Calculated properties

When the reaction O-SiH(NMe2)2* + tBuOH → O-SiH(NMe2)(OtBu)* + HNMe2 (co-reactant's ligand exchange; following O-H* + SiH(NMe2)3 → O-SiH(NMe2)2* + HNMe2; the grafted Si is bonded to one O of the surface) on α-cristobalite SiO2(101) surface with 4.9 single silanol groups/nm² (1.63 nm² surface cell) is calculated with RPBE//r²SCAN+rVV10 (remark: not checked against measurements), the adsorption energy before reaction (negative if bound) is 0.04 eV, the reaction energy (from the separated reactants to the separated products) is -0.35 eV, the reaction energy (from the separated reactants to the separated products, at the best site found) is -0.41 eV, the reaction energy (from the separated reactants to the adsorbed products, before desorption) is -0.09 eV and the desorption energy of the gaseous product is -0.26 eV.

When the reaction Si2Cl6(g) → Si2Cl5* + Cl* (dissociative adsorption) at neighbouring atoms of two dimers in one row (bare Si and bare Si) on otherwise H-saturated Si(001)(2×1) (surface cell area 2.36 nm²) is calculated with rev-vdW-DF2//r²SCAN+rVV10 (remark: not checked against measurements), the adsorption energy before reaction (negative if bound) is -0.55 eV and the reaction energy (from the separated reactants to the product) is -2.78 eV.

When the ligand transfer F* + BCl3 → Cl* + BFCl2, which hands Cl to the added Zn atom (originally bonded to 5 F) on ZnF2(110) with one added ZnF2 unit (1.65 nm² cell) is calculated with RPBE//r²SCAN+rVV10 (remark: not checked against measurements), the adsorption energy before reaction (negative if bound) is -0.41 eV, the reaction energy (from the separated reactants to the adsorbed products, before desorption) is -0.87 eV and the reaction energy (from the separated reactants to the separated products, in the surface's lowest form found) is -0.87 eV.

We ran rev-vdW-DF2//r²SCAN+rVV10 on the reaction O-H* + WF6 → O-WF5* + HF (first ligand exchange) on AlN(10-10) with OH on every surface Al and H on every surface N, one per atom (surface cell area 0.93 nm²) (remark: not checked against measurements; other bonds change too) and found that its adsorption energy before reaction (negative if bound) is -0.94 eV.

We ran HSE06-D3(BJ)//r²SCAN+rVV10 on the etch step (*Ge)2GeBr2 + HBr(g) → (*Ge)GeBr3 + *GeH (HBr breaking the Ge-Ge back bond; once the site has reacted with 1 HBr) on H/Ge(111) at a coverage of one H on every top-layer Ge atom (1.25 nm² supercell) (remark: not checked against measurements) and found that its adsorption energy before reaction (negative if bound) is -0.33 eV and its reaction energy (from the separated reactants to the product) is -0.10 eV.

We ran r²SCAN+rVV10 on the etch step (*N)2Si(OH)2 + H2O(g) → (*N)Si(OH)3 + *NH (H2O breaking the Si-N back bond, with a neighbouring group of the surface as the proton's relay; once the site has reacted with 1 H2O) on (10-10) surface of β-Si3N4 terminated by NH2 (4.5 nm⁻²) and NH (4.5 nm⁻²) (1.32 nm² supercell) (remark: not checked against measurements) and found that its adsorption energy before reaction (negative if bound) is -0.66 eV, its reaction energy (from the separated reactants to the product) is -0.35 eV and its reaction energy (from the separated reactants to the product, at the best site found) is -0.57 eV.

We ran RPBE//r²SCAN+rVV10 on the etch step H(g) → H (on the site's own Ge), with the surface's Ge-Si and Ge-Cl parted, and Si-Cl formed (the first reaction of H• near the Ge-Si back bond of (*Si)GeCl3; once the site has reacted with 2 Cl2) on Si0.5Ge0.5(100)-(2×1), with one Cl on each dimer atom (initial Ge site coordination: 3 Cl at 2.17/2.17/2.17 Å + 1 Si at 2.52 Å, A_cell = 1.22 nm²) (remark: not checked against measurements; includes the strain of a crowded layer; one random arrangement of the alloy) and found that its adsorption energy before reaction (negative if bound) is 0.09 eV.

We ran RPBE//r²SCAN+rVV10 on the reaction O-H* + BCl3 → O-BCl2* + HCl (first ligand exchange) on α-Al2O3(0001), chlorinated, with terminal Cl and bridging OH coverages of 5.1 and 5.1 nm⁻² (1.37 nm² surface cell) (remark: not checked against measurements) and found that its adsorption energy before reaction (negative if bound) is 0.11 eV and its reaction energy (from the separated reactants to the separated products, at the best site found) is 1.94 eV.